Relaxed structures from a DFT study of these cases:
- a (001) superlattice of perovskite SrTiO3 and SrHfO3; 2 and 2 cation planes in turn, stress-free
- perovskite SrHfO3; stress-free

They can include metastable forms, forms that only their symmetry keeps from distorting, and reference structures, such as a clean host or a free molecule. Many lattices were held, and may come from another functional. Learned potentials proposed many of the starting structures, and made any amorphous part.

A crystal, started in the perovskite structure (HfSr2TiO6), loosely relaxed in PBEsol with the lattice free:
{"group": "Pc", "cell": {"a": 15.946, "b": 5.646, "c": 5.646, "beta": 90.13}, "sites": [["Hf", "2a", 0.1201, 0.2496, 0.0026], ["Hf", "2a", 0.38, 0.2503, 0.9995], ["O", "2a", 0.1126, 0.0601, 0.3135], ["O", "2a", 0.1276, 0.4414, 0.6949], ["O", "2a", 0.2503, 0.2149, 0.0029], ["O", "2a", 0.372, 0.4411, 0.31], ["O", "2a", 0.3896, 0.0592, 0.692], ["O", "2a", 0.5102, 0.2871, 0.0134], ["O", "2a", 0.6219, 0.0027, 0.2631], ["O", "2a", 0.6389, 0.4882, 0.7487], ["O", "2a", 0.7499, 0.2149, 0.0155], ["O", "2a", 0.8618, 0.498, 0.7597], ["O", "2a", 0.8779, 0.005, 0.7562], ["O", "2a", 0.9901, 0.2835, 0.0083], ["Sr", "2a", 0.2498, 0.2443, 0.5017], ["Sr", "2a", 0.512, 0.2535, 0.4836], ["Sr", "2a", 0.7496, 0.2481, 0.4791], ["Sr", "2a", 0.987, 0.2553, 0.496], ["Ti", "2a", 0.6298, 0.2495, 0.9752], ["Ti", "2a", 0.8698, 0.2495, 0.9784]]}

A crystal, started in the perovskite structure (HfSr2TiO6), loosely relaxed in PBEsol with the lattice free:
{"group": "C2", "cell": {"a": 7.986, "b": 7.973, "c": 15.948, "beta": 90.09}, "sites": [["Hf", "4c", 0.0014, 0.499, 0.3701], ["Hf", "4c", 0.0018, 0.9989, 0.3701], ["O", "2a", 0, 0.0184, 0], ["O", "2a", 0, 0.4662, 0], ["O", "2b", 0, 0.0273, 0.5], ["O", "2b", 0, 0.4695, 0.5], ["O", "4c", 0.001, 0.7433, 0.1073], ["O", "4c", 0.0013, 0.9677, 0.7598], ["O", "4c", 0.0013, 0.2434, 0.8677], ["O", "4c", 0.0065, 0.5216, 0.7599], ["O", "4c", 0.056, 0.7485, 0.617], ["O", "4c", 0.0592, 0.2484, 0.3564], ["O", "4c", 0.247, 0.4953, 0.1203], ["O", "4c", 0.2472, 0.9984, 0.1194], ["O", "4c", 0.249, 0.0579, 0.6314], ["O", "4c", 0.249, 0.4388, 0.6294], ["Sr", "4c", 0.2393, 0.7536, 0.7636], ["Sr", "4c", 0.244, 0.2545, 0.7614], ["Sr", "4c", 0.245, 0.2481, 0.5013], ["Sr", "4c", 0.2485, 0.2591, 0.9996], ["Ti", "4c", 0.0105, 0.5113, 0.1195], ["Ti", "4c", 0.0109, 0.0113, 0.1209]]}

A crystal, started in the perovskite structure (HfSr2TiO6), relaxed in PBEsol with the lattice free:
{"group": "Pmc2_1", "cell": {"a": 15.858, "b": 5.654, "c": 5.675}, "sites": [["Hf", "4c", 0.1298, 0.2522, 0.9961], ["O", "2a", 0, 0.3081, 0.011], ["O", "2b", 0.5, 0.2914, 0.9834], ["O", "4c", 0.1155, 0.0498, 0.6972], ["O", "4c", 0.1447, 0.4462, 0.3002], ["O", "4c", 0.26, 0.2017, 0.9835], ["O", "4c", 0.3697, 0.4974, 0.2409], ["O", "4c", 0.3907, 0.0092, 0.2484], ["Sr", "2a", 0, 0.2463, 0.4687], ["Sr", "2b", 0.5, 0.2527, 0.5244], ["Sr", "4c", 0.2622, 0.2482, 0.5195], ["Ti", "4c", 0.3798, 0.2491, 0.0273]]}

A crystal, started in the perovskite structure (HfSr2TiO6), relaxed in r2SCAN+rVV10 with the lattice free:
{"group": "Pmc2_1", "cell": {"a": 15.909, "b": 5.657, "c": 5.671}, "sites": [["Hf", "4c", 0.1298, 0.2519, 0.9966], ["O", "2a", 0, 0.3016, 0.0086], ["O", "2b", 0.5, 0.2869, 0.9858], ["O", "4c", 0.1173, 0.0502, 0.6971], ["O", "4c", 0.143, 0.4465, 0.3003], ["O", "4c", 0.2598, 0.207, 0.9861], ["O", "4c", 0.3708, 0.4976, 0.2414], ["O", "4c", 0.3894, 0.0087, 0.2484], ["Sr", "2a", 0, 0.2472, 0.4729], ["Sr", "2b", 0.5, 0.2525, 0.5211], ["Sr", "4c", 0.2621, 0.2482, 0.5169], ["Ti", "4c", 0.3798, 0.2492, 0.0258]]}

A crystal, started in the perovskite structure (HfSr2TiO6), relaxed in LDA with the lattice free:
{"group": "Pmc2_1", "cell": {"a": 15.746, "b": 5.596, "c": 5.609}, "sites": [["Hf", "4c", 0.1299, 0.2524, 0.9955], ["O", "2a", 0, 0.3086, 0.0106], ["O", "2b", 0.5, 0.2921, 0.9849], ["O", "4c", 0.1157, 0.053, 0.6935], ["O", "4c", 0.1449, 0.4422, 0.3037], ["O", "4c", 0.2602, 0.2016, 0.984], ["O", "4c", 0.3699, 0.4983, 0.2439], ["O", "4c", 0.3908, 0.0081, 0.2506], ["Sr", "2a", 0, 0.246, 0.4669], ["Sr", "2b", 0.5, 0.2521, 0.5224], ["Sr", "4c", 0.263, 0.2477, 0.5187], ["Ti", "4c", 0.3799, 0.2493, 0.0248]]}
